{"formula": "2H-WS2 (P63/mmc) with Tc on 4.17% of the W sites (7.7×10²⁰ cm⁻³)", "case": "bulk layered crystal, periodic array of neutral dopants, at the undoped r2SCAN+rVV10 lattice, site symmetry mm2, no spin-orbit coupling", "xc": "TASK on r2SCAN+rVV10 geometries", "remark": "not checked against measurements; another form is close in energy, and other methods may prefer it", "energy of the conduction valley at 0.25 of the way from K to H relative to the band edge (undoped host) [eV]": 0.023, "change on doping in the energy of the conduction valley at 0.25 of the way from K to H relative to the band edge [eV]": -0.025}
{"formula": "amorphous 2:3:1 indium-gallium-zinc oxide", "case": "In atom (with a share of the trapped electrons; neighbours O at 2.09, 2.13, 2.15 and 2.62 Å; nearest metal In at 2.88 Å; 3.48 Å from the defect) at interstitial H (charge -1; as a hydroxyl; nearest metals Ga at 2.5 Å, In at 2.6 Å, In at 2.7 Å, In at 3.0 Å and In at 3.2 Å)", "xc": "LAK ΔSCF on r2SCAN geometries", "remark": "not checked against measurements; a learned potential made the glass; it may ionize in a larger cell; metals trap two of the electrons, and in HSE06 such forms are almost never as stable as charge +1; without the cell's charged background, about 0.2 eV higher per unit of positive charge", "core-level In 3d binding-energy shift (relative to its element's mean in the defect-free film) [eV]": -0.63}
{"formula": "H-terminated Si(110) (one H per surface Si atom)", "case": "etch step (*Si)(*SiH)2Si• + ClF3(g) → (*Si)(*SiH)2SiF + ClF2(g) (the dangling bond taking F from ClF3), supercell cross-section 1.25 nm²", "xc": "rev-vdW-DF2//r2SCAN+rVV10", "remark": "not checked against measurements; other bonds change too", "reaction energy (from the separated reactants to the adsorbed products, before desorption) [eV]": -5.88}
{"formula": "amorphous 2:1:3 indium-gallium-zinc oxide", "case": "In atom (bonded to 6 O; 3.71 Å from the defect) at an O vacancy (charge +2; the missing O was bonded to 1 In, 1 Ga and 2 Zn; nearest metals Zn at 2.2 Å, Ga at 2.3 Å, Zn at 2.4 Å, In at 2.6 Å and Zn at 3.4 Å)", "xc": "DFT-r2SCAN", "remark": "such values missed their lab check, which had only other elements; a learned potential made the glass", "quadrupole coupling C_Q of ¹¹⁵In [MHz]": -226, "field-gradient asymmetry η": 0.39}
{"formula": "rhombohedral lanthanum aluminate", "case": "Mg_Al-Sr_La pair, ground-state configuration in each charge state", "xc": "DFT-r2SCAN", "remark": "rough, as the host's stress is far from linear; not checked against measurements", "lowest principal value of the elastic dipole (positive if it expands the crystal) (charge 0) [eV]": 6.3, "middle principal value of the elastic dipole (positive if it expands the crystal) (charge 0) [eV]": 17.8, "highest principal value of the elastic dipole (positive if it expands the crystal) (charge 0) [eV]": 19.8}
{"formula": "amorphous SiO2 with 2.1 OSiMe3 and 2.1 OH groups per nm²", "case": "recoil ejection of OH from the surface, 8.33 eV of recoil energy imparted along the outward normal to the entire OH moiety, attached via 1 O–Si bond with its O lying 4.09 Å beneath the topmost atom, 1.45 nm² simulation cell, 0 K, single run", "xc": "r2SCAN molecular dynamics", "remark": "may be off, as the trajectory didn't conserve energy well; a learned potential made the glass", "kinetic energy of the OH along the normal (at 5.64 fs) [eV]": 7.24, "kinetic energy of the OH along the normal (at 11.57 fs) [eV]": 5.31, "kinetic energy of the OH along the normal (at 19 fs) [eV]": 3.32, "kinetic energy of the OH along the normal (at 27.68 fs) [eV]": 1.80, "kinetic energy of the OH along the normal (at 42.63 fs) [eV]": 0.67, "kinetic energy of the OH along the normal (at 68.13 fs) [eV]": 0.11}
{"formula": "Al3YN4", "sg": "No. 8", "case": "Nb_Y, alloy with ordered site occupancies", "xc": "DFT-HSE06", "remark": "less sure for a partly filled d or f shell; the host's gap may be too narrow", "transition level above valence band (+2/+1) [eV]": 2.61, "transition level below conduction band (+2/+1) [eV]": 1.12, "transition level above valence band (+1/0) [eV]": 3.13, "transition level below conduction band (+1/0) [eV]": 0.60}
{"formula": "α-tin monoxide", "case": "K_Sn-H_i pair, charge 0, C1 but nearly Cs symmetry, local vibrational mode: the highest of 3, mainly a stretch of O-H", "xc": "DFT-r2SCAN", "remark": "the structure may be metastable in r2SCAN", "harmonic wavenumber [cm-1]": 3387, "harmonic wavenumber (D in place of the defect's H) [cm-1]": 2468, "harmonic wavenumber (¹⁸O in place of ¹⁶O at an O 0.98 Å from the defect's H) [cm-1]": 3375}
{"formula": "substrate-free film of 10 cation planes cut parallel to (110) from a halite-type ZnO crystal (Fm-3m)", "case": "2×2 surface unit cell, area 51 Å², H2O adsorbed on both sides, 5 on each", "xc": "r2SCAN on r2SCAN+rVV10 geometries", "remark": "not checked against measurements", "energy relative to the bulk wurtzite (P63mc) phase and free H2O at 0 K [meV per cation]": 123.8, "energy of the crystal that it was cut from relative to the bulk wurtzite (P63mc) phase [meV per cation]": 203.3}
{"formula": "INT3 of Si-N bond cleavage in the Si₃N₄ cluster model SiF3-NHSiH3 by H3PO4 in aqueous solution", "case": "1 further explicit water, etchant at 1 mol/L, associative path; at this point: adduct", "xc": "B3LYP-D4/C-PCM", "Si-N distance (bond to the leaving group) [Å]": 1.938}
{"formula": "BN", "sg": "F-43m", "case": "Ti on B's site, in its lowest form at each charge", "xc": "DD-r2SCAN", "remark": "not checked against measurements", "relaxation volume (charge +1, Fermi level at the valence band top) [Å³]": 11.3, "relaxation volume (charge +1, Fermi level at the conduction band bottom) [Å³]": 11.9, "slope of the formation energy with tensile biaxial strain in the (001) plane (charge +1, Fermi level at the valence band top) [meV/%]": -453, "slope of the formation energy with tensile strain under uniaxial stress along [110] (charge +1, Fermi level at the valence band top) [meV/%]": -228}
{"formula": "wz-Al0.67Sc0.33N alloyed with As at an anion fraction of 8.33%", "case": "zero stress, one Al32Sc16N44As4 special quasirandom structure (SQS)", "xc": "DFT (LDA)", "remark": "the same calculation in r2SCAN+rVV10 missed its lab check", "optical permittivity perpendicular to c": 6.11, "optical permittivity along c": 6.72}
{"formula": "amorphous In-Ga-Zn oxide (In:Ga:Zn = 1:1:2)", "case": "Zn atom (with a share of the trapped electrons; neighbours O at 1.97 and 2.09 Å; nearest metal Ga at 2.42 Å; 1.5 Å from the defect) at an O vacancy with one H 3.4 Å away (charge -1; as H on metal; the missing O was bonded to 1 Ga and 3 Zn; the metals nearest to the vacant site are Zn at 1.5 Å, Ga at 1.6 Å, Zn at 2.8 Å, Zn at 3.3 Å and Zn at 3.4 Å)", "xc": "HSE06 on r2SCAN geometries", "remark": "such values missed their lab check; a learned potential made the glass; metals trap two of the electrons, and in HSE06 such forms are almost never as stable as charge +1", "quadrupole coupling C_Q of ⁶⁷Zn [MHz]": 43.1, "field-gradient asymmetry η": 0.55}
{"formula": "Zr(NEtMe)4 adsorbed on Ge(100)-(2×1), with one H on each dimer atom", "case": "coverage 0.39 per nm², intact", "xc": "ωB97M-V//r2SCAN+rVV10", "remark": "not checked against measurements", "adsorption energy (negative if bound) [eV]": -0.87}
{"formula": "H diffusion along the coincidence interface of Ru(0001) with N-terminated WC-type TaN(0001)", "case": "commensurate 16:13 interface supercell, rotated 13.9°, TaN strained 2.2%/2.2%", "xc": "DFT-PBEsol", "remark": "the same calculation in r2SCAN missed its lab check; an idealized interface", "energy of the substitutional H above the most stable state of H there [eV]": 0.27, "energy of the interstitial H above the most stable state of H there [eV]": 0.00}
{"formula": "hydroxylated α-Al2O3(0001) surface bearing 15.3 bridging OH per nm²", "case": "reaction O-H* + (O)2InMe* → (O)3In* + CH4 (later ligand exchange; following O-H* + InMe3 → O-InMe2* + CH4 and then O-H* + O-InMe2* → (O)2InMe* + CH4; the grafted In is bonded to two O and one OH of the surface), slab area 1.37 nm² per cell", "xc": "r2SCAN+rVV10", "zero-point correction to the activation barrier (from the start of the path) [eV]": -0.14, "zero-point correction to the reaction energy (to the separated products) [eV]": -0.05}